With r²SCAN+rVV10 with HSE06 band edges, we obtain for the dinickel silicide (001)/zirconium dichloride (0001) contact (remark: this method failed a lab check: a barrier's change between two metals on one substrate) an n-type Schottky barrier of 1.00 eV and a p-type Schottky barrier of 0.366 eV. Calculations on the lutetium monosilicide/silicon(110) contact with r²SCAN with HSE06 band edges yield an n-type Schottky barrier of 0.342 eV and a p-type Schottky barrier of 0.777 eV. Calculations on the nickel monoaluminide/gallium phosphide (100) contact with r²SCAN with HSE06 band edges (remark: this method failed a lab check: a barrier's change between two contacts on one III–V crystal; this method failed a lab check: a barrier's change between two nitrides or other such compounds on Si or Ge) yield an n-type Schottky barrier of 1.16 eV and a p-type Schottky barrier of 1.07 eV. Calculations on the neodymium monoselenide (100)/gallium antimonide (100) contact, fit 2 with r²SCAN+rVV10 with HSE06 band edges (remark: this method failed a lab check: a barrier's change between two metals on one substrate; 4f levels left out) yield an n-type Schottky barrier of 0.200 eV and a p-type Schottky barrier of 0.414 eV. Calculations on a tantalum diselenide contact to 1L-ZrNCl with r²SCAN+rVV10 with HSE06 band edges (remark: this method failed a lab check: a barrier's change between two contacts, against spectra) yield an n-type Schottky barrier of 0.976 eV and a p-type Schottky barrier of 1.91 eV. With r²SCAN with HSE06 band edges, we obtain for LaSi2 on SiGe(001) an n-type Schottky barrier of 0.955 eV and a p-type Schottky barrier of 0.0796 eV. Calculations on the gold(110)/thallium bromide (110) contact with r²SCAN+rVV10 with HSE06 band edges (remark: this method failed a lab check: a barrier's change between two metals on one substrate) yield an n-type Schottky barrier of 0.626 eV and a p-type Schottky barrier of 1.22 eV. Calculations on I4/mmm In(101) on Pnma LaRhO3(110) with r²SCAN+rVV10 with HSE06 band edges (remark: this method failed a lab check: a barrier's change between two metals on one substrate) yield an n-type Schottky barrier of 0.603 eV and a p-type Schottky barrier of 1.54 eV.